[PBE+D3(BJ)] tetragonal Ba2CdH8Sn (space group P4mm, tetragonal), under biaxial strain of -3% in the (001) plane: strain energy = 6.556 meV per atom, average in-plane stress (tensile positive) = -2.343 GPa
[r2SCAN] tetragonal As2GaIn6P5 (space group I4mm, tetragonal), under biaxial strain of +1.6% in the (001) plane (remark: doubtful: the average over energy may be far from the value at the Fermi level itself, and can even change the other way): DOS within ~0.4 eV of EF = 0.427 states/eV per atom
[PBEsol] hexagonal MnNa6Te4 (space group P63mc, hexagonal), AFM stacking of FM (0001) layers: maximum spin magnetic moment on a single atom = 4.085 Bohr magnetons, energy relative to the FM-initialized state = -5.50 meV per Mn atom
[PBEsol] monoclinic BMgNaO3 (space group C2/c, monoclinic), under uniaxial strain of +1% in the [100] direction: strain energy = 0.619 meV per atom, tension-positive uniaxial stress = 1.965 GPa
[PBE] tetragonal CaGa2Se4 (space group I-4, tetragonal): directionally averaged hole effective mass (harmonic mean) = 1.087 mₑ, GH = 10.39 GPa, isotropic Young's modulus in the Voigt–Reuss–Hill (VRH) scheme = 26.87 GPa, elastic modulus C11 = 58.32 GPa, elastic modulus C12 = 17.90 GPa
[PBEsol] CsCl-type MgPd: DOS within ~0.2 eV of EF = 0.451 states/eV per atom, mean Fermi speed = 7.835 10⁵ m/s, directionally averaged bare plasma frequency = 7.599 eV, bulk resistivity × MFP, directional mean = 8.042 10⁻¹⁶ Ω m²
[PBE] hexagonal CrN3W2 (space group P-6m2, hexagonal), pressurized to 4 GPa: computed energy gap = 0.00 eV
[PBEsol] tetragonal BaBrNNa2 (space group P4/mmm, tetragonal), under biaxial strain of +1% in the (110) plane: relative change in the (110) interplanar spacing = -0.395 %